[r²SCAN+rVV10] 5-atom Sn cluster on Si(100)-(2×1):H with one H on each dimer atom, most stable isomer not lying flat on the surface: shortest Sn-Sn distance within the cluster = 2.82 Å, shortest distance to a surface H atom = 2.41 Å, net Bader charge on the cluster = 0.13 e, net Hirshfeld spin moment on the cluster = 0.0 μB, adhesion energy against the free cluster frozen in this shape (positive if bound) = 0.60 eV
[harmonic transition-state theory on r²SCAN+rVV10//rev-vdW-DF2] elementary step SiCl4* → SiCl3* + Cl* on the Si-terminated (111) surface of CoSi2 at a preadsorbed Si coverage of 16.1 nm⁻², lateral cell area: 1.12 nm² (remark: the same calculation in rev-vdW-DF2 missed its lab check on clean surfaces' barriers; may be too fast, as any rise to the separated fragments isn't counted): log10 of the forward rate constant in s⁻¹ (200 °C) = 2.7, log10 of the forward rate constant in s⁻¹ (300 °C) = 4.4, log10 of the forward rate constant in s⁻¹ (400 °C) = 5.6, log10 of the reaction probability per collision from the gas (300 °C) = -8.3
[ωB97M-V/C-PCM//B3LYP-D4] cleavage of the Sn-N bond by aqueous F⁻ in the Sn(OH)3-NHSn(OH)3 cluster model of an oxidized Sn nitride surface, 3 additional explicit waters, etchant concentration 1 mol/L, via initial coordination of the entering group to the metal (remark: this method missed its lab check; the change with temperature is unreliable; the metal has fewer neighbors than in many solids, so may react far more easily than its film; the metal may hold too few waters; ωB97M-V's barriers on metals are below measured ones; forms with a further bridge, which can be much lower, were left out): log10 of the Eyring rate per bond in s⁻¹ (80 °C, 1 mol/L of etchant) = 3.6
[PBEsol on HSE06 geometries] HfO2 (Pca21), Sc on Hf's site next to Si on Hf's site, charge -2, spin 1/2, about C1 symmetry, nucleus: O with 3 Hf at 2.07 to 2.18 Å, 2.58 Å from the atom with the most spin (remark: the electron may be partly the host's own): isotropic ¹⁷O hyperfine coupling a = -21.8 MHz, axial ¹⁷O hyperfine coupling b (A∥ = a + 2b) = -3.08 MHz, quadrupole coupling eQVzz/h of ¹⁷O = 1.31 MHz, net spin on the atom (in its Voronoi cell) = 0.034 electrons
[DFT-HSE06] wurtzite ZnO (P63mc), Pd on Zn's site, charge +2, spin 1, about C3v symmetry, nucleus: O with 3 Zn at 2.00 to 2.01 Å and 1 Pd at 2.01 Å, 2.01 Å from the atom with the most spin: isotropic ¹⁷O hyperfine coupling a = -0.54 MHz, axial ¹⁷O hyperfine coupling b (A∥ = a + 2b) = 1.73 MHz, quadrupole coupling eQVzz/h of ¹⁷O = -5.19 MHz, field-gradient asymmetry η = 0.00, net spin on the atom (in its Voronoi cell) = -0.024 electrons, net p spin on the atom (in its PAW sphere) = -0.017 electrons
[DFT-PBEsol] (101)-oriented alpha-cristobalite SiO2 with 4.9 Q3 Si-OH surface sites per nm², band of the symmetric C-H stretch of CH3 bonded to C (3 modes per cell) at the reacting site after the step O-HfCl3* + tBuOH → O-HfCl2(OtBu)* + HCl (earlier: HfCl4 binds at O-H and loses Cl as HCl), A_cell = 1.6 nm² (remark: not checked against measurements; the product may have lower forms): infrared intensity (per cell, field normal to the surface) = 2.8 km/mol
[DFT-r2SCAN] amorphous phase of In-Ga-Zn-O with 2:1:1 cation stoichiometry, In atom (neighbours O at 2.05, 2.09, 2.12, 2.19 and 2.34 Å; nearest metal Ga at 2.95 Å; 2.66 Å from the defect) at an O vacancy (charge +1; the missing O was bonded to 2 In, 1 Ga and 1 Zn; nearest metals Ga at 2.2 Å, Zn at 2.2 Å, In at 2.4 Å, In at 2.7 Å and In at 3.2 Å) (remark: a learned potential made the glass; this form is never the stable one in HSE06): net s spin on the atom (in its PAW sphere) = 0.010 electrons, net p spin on the atom (in its PAW sphere) = 0.007 electrons, net d spin on the atom (in its PAW sphere) = 0.006 electrons
[DFT-PBEsol] single layer of SnS-type PbSe, PE phase, fixed FE cell (remark: not checked against measurements; it has no polar well): energy relative to the polar form = 0.00 meV per 4-atom cell